DFT results

Ba1 La1 N5 Ti2 [P4/mmm], uniaxially strained by +1.5% along [001] by BEEF-vdW -> reflectance at 589 nm 28.40 %, refractive index at 589 nm 2.938, extinction coefficient at 589 nm 0.951, refractive index at 193 nm 2.060, extinction coefficient at 193 nm 1.237
FeCoC [P2/m], spins up-up-down-down by DFT-r2SCAN -> density of states within about 0.4 eV of the Fermi level 0.731 states/eV per atom, largest spin moment on one atom 2.216 μB